DFT results

We ran HSE06-D3(BJ)//r2SCAN+rVV10 on the etch step (*O)2Si(OH)2 + COF2(g) → (*O)2SiF(OH) + COF(OH)(g) (COF2 replacing OH) on α-quartz SiO2(0001) with 9.7 geminal silanols per nm² (1.44 nm² cell) (remark: r2SCAN+rVV10 missed its lab check on barriers) and found that its activation barrier relative to the adsorbed state is 1.18 eV, its transition state energy with respect to the separated reactants is 0.93 eV, its E_TS − E_products(ads) is 2.16 eV and its effective barrier including desorption, defined as the largest rise from any state to a later state is 1.18 eV.